Calculated properties

monoclinic AgBi₂S₃Cl [P2₁/m, #11] by rSCAN → conduction-band effective mass 0.32 mₑ
cubic SrGeBr₆ [Fm3̄m, #225] by PBEsol+D3(BJ)-ATM (remark: doubtful: the gap is so narrow that the bands may be inverted) → conduction-band effective mass 0.29 mₑ
Cs2ZnSi [Cmcm] by HSE06 → conduction-band effective mass 0.49 mₑ
triclinic C₇H₁₀O₅ [P1, #1] by r2SCAN+rVV10 (remark: doubtful) → conduction-band effective mass 4.81 mₑ
cubic Na₃AuTe₂ [I4₁32, #214], uniaxial strain ε = +1.2% along [111] by r2SCAN → conduction-band effective mass 0.27 mₑ
C12H10Cl2ZnN2O4 [P-1] by r2SCAN+D3(BJ) → conduction-band effective mass 2.49 mₑ
SrBiO3 [P21/c], -1.5% biaxial strain in the (010) plane by PBEsol → conduction-band effective mass 0.38 mₑ
MgGa2SnN4 [Pmm2] by GLLB-SC → conduction-band effective mass 0.17 mₑ
monoclinic ordered ZnS₀.₅Se₀.₂₅Te₀.₂₅ [Pm, #6], (001)-plane biaxial strain: -2.4%, cell clamped out of plane by HSE06 → conduction-band effective mass 0.20 mₑ
monoclinic C₃ClN [P2₁/m, #11] by LDA → conduction-band effective mass 1.20 mₑ
rhombohedral In₂Ga₅P₇ [R3m, #160], +4.5% axial strain along [0001] at fixed cross-section by r2SCAN → conduction-band effective mass 0.09 mₑ
wurtzite MgSe [P63mc], -0.75% uniaxial strain along [11-20] by GLLB-SC → conduction-band effective mass 0.24 mₑ
MgHg2Zn3Te6 [Pmm2] by HSE06 → conduction-band effective mass 0.10 mₑ
triclinic C₁₀H₂₂MnN₄O₁₆P₄ [P1̄, #2] by rVV10 (remark: doubtful) → conduction-band effective mass 7.12 mₑ
orthorhombic ordered Hf₀.₇₅Ti₀.₂₅O₂ [Cmmm, #65], lattice parameters set to Hf₃ZrO₈ values by HSE06 → conduction-band effective mass 1.58 mₑ
rhombohedral Li₂TeI₆ [R3̄, #148] by mBJ (remark: doubtful) → conduction-band effective mass 3.00 mₑ
Ba2Cu2Cd2Te5 [C2/m] by r2SCAN → conduction-band effective mass 0.19 mₑ
hexagonal delafossite YCuO₂, (0001)-plane biaxial strain: -4.5% by r2SCAN → conduction-band effective mass 0.68 mₑ
Cs2NiBrCl5 [I4mm], +1.2% biaxial strain in the (001) plane by sX-LDA → conduction-band effective mass 1.09 mₑ
BaSe [P63/mmc] by HSE06 → conduction-band effective mass 0.54 mₑ
monoclinic ordered Ba₀.₅Sr₀.₅GeSe₂ [P2/m, #10], lattice parameters set to BaSrSn₂Se₄ values by GLLB-SC → conduction-band effective mass 0.29 mₑ
WMoS3Se, sheet by mTASK → conduction-band effective mass 0.37 mₑ
CaIrO3-type MgGeO₃ by r2SCAN → conduction-band effective mass 0.31 mₑ
monoclinic ordered Mg₀.₅Zn₀.₅O [Cm, #8], (001)-plane biaxial strain: +0.8% by PBEsol+D3 → conduction-band effective mass 0.26 mₑ
monoclinic B₆As₅Sb [Pm, #6] by v2-sregTM (remark: doubtful) → conduction-band effective mass 0.30 mₑ
HgInN3O6 [R3] by HSE06 → conduction-band effective mass 0.46 mₑ
cubic Sr₂ZrSnO₆ [Fm3̄m, #225] by HSE06 → conduction-band effective mass 0.37 mₑ
Hg2Zn2Se3Te [C2], on the lattice of Cd2Zn2Se3Te by r2SCAN → conduction-band effective mass 0.04 mₑ
InAl3P2SbAs [Cm], +2% biaxial strain in the (100) plane by r2SCAN → conduction-band effective mass 0.16 mₑ
triclinic CsGeTaS₅ [P1̄, #2], pressure: 3 GPa by r2SCAN (remark: doubtful) → conduction-band effective mass 0.42 mₑ
tetragonal BeHgPbSe₄ [I4̄, #82] by MN15-L → conduction-band effective mass 0.10 mₑ
C3BrN [P21/m], at 4 GPa by PBEsol+D3 → conduction-band effective mass 0.73 mₑ